Simulation summary

Formula; Symmetry; Case; Method; Frequency of the lowest Γ-point optical mode (negative values denote imaginary frequencies) [cm-1]
intermetallic AgNi4In; P-6m2, #187; -; MACE-MPA-0 (machine-learned potential); -78.97
marcasite-type NiSb2; -; +1.6% (010) biaxial strain, out-of-plane dimension fixed; DFT-PBEsol; 82.66
Pb6Se5Te; P3m1, #156; -; DFT-r2SCAN; 19.43
TiSiN2O; Cc, #9; uniaxial [001] strain of +1%; SevenNet-0 (machine-learned potential); 124.8
In3P2As; Imm2, #44; -; r²SCAN+D3(BJ)-ATM; 59.71
ordered Sn0.25Si0.75; P-4m2, #115; -; GFN1-xTB (tight binding); 73.18
zirconium niobium germanide (ZrNbGe4); F222, #22; -; PET-MAD-S 1.6 (machine-learned potential); 88.65
tantalum niobium carbide (Ta2NbC3); Pmc21, #26; -; MACE-MPA-0 (machine-learned potential); 76.97